First-principles data

Calculations on In2CuAg2 (#12) with GGA-PBEsol yield a density of 9.360 g/cm^3, an average nearest-neighbor distance of 2.680 Å, a unit-cell edge length a of 10.57 Å, a length of lattice vector b of 3.069 Å, a unit-cell parameter c of 7.233 Å and a conventional unit-cell parameter β of 129.7 °.

With N12-SX, we obtain for Ge2Ga2S5 (#164) (ε_biax = -3.6% in the (0001) plane) a calculated energy gap of 0.00 eV.